Compound	Space group	System	Theory	Result
CsNi3Ge3Si	R-3m	no spin	r²SCAN+rVV10	heat of formation -0.3 eV atom⁻¹
monoclinic CaGe2O5	C2/c	-	r2SCAN	K_0 115 GPa
cubic Ba2RhH6	Fm-3m	-	r2SCAN	net magnetization 0.0 μB/atom
orthorhombic ordered Ga2Al2Ge0.25Si0.75Sb2Te	P222	-	G0W0 with spin-orbit coupling	theoretical energy band gap 1.4 eV
monoclinic KNi2O4	P21/m	-	r²SCAN+U	heat of formation -1.2 eV atom⁻¹
cubic LiBiS2	Fd-3m	-	DD-RSH-CAM with spin-orbit coupling	theoretical energy band gap 1.9 eV
monoclinic Cu2NiO4	C2/c	-	r²SCAN+U+rVV10	net magnetization 0.0 μB/atom
Na2ThOs4Si2P2	I4/mmm	face: (0 0 1)	r2SCAN	area-weighted mean surface energy from the Wulff construction 0.69 J/m²; area fraction of the dominant facet family in the Wulff shape 68 %; flatness of the Wulff polyhedron 4.56; particle elongation (Gibbs–Wulff construction) 1; degree of sphericity of the equilibrium crystal habit 0.65; formation energy E_f of 5 nm NPs -0.453 eV atom⁻¹
tetragonal Ba20Bi3Sc8O28	P4/mmm	-	r2SCAN	surface energy γ of the lowest-energy face in its most stable termination 0.49 J/m²; work function ϕ of the energetically favoured termination of the easiest-to-form crystal face 1.26 eV
monoclinic CsThCuPo3	P21/m	-	r²SCAN+rVV10	rigidity modulus 12 GPa; Young's modulus (Y) 29 GPa
tetragonal CuZnPS4	I-4	(100) surface plane	r2SCAN	surface formation energy 0.3 J/m²
SrCaPrSbO6	P-1	-	r2SCAN	K_0 135 GPa
monoclinic AcAsS	C2/m	(001) surface plane	r2SCAN	surface formation energy 0.6 J/m²
triclinic TcTe7S4O27F	P1	compare: mixture	PBEsol	volume V from the PBE functional revised for solids (PBEsol) 14.52 Å³ per atom; PBEsol formation energy -1.210 eV atom⁻¹; highest PBEsol on-site magnetic moment 2.04 Bohr magnetons
NbReO6	P-1	-	r²SCAN+rVV10	net magnetization 0.0 μB/atom
rhombohedral AgRh2O4	R-3m	-	r²SCAN+rVV10	atomic volume 12 Å³ per atom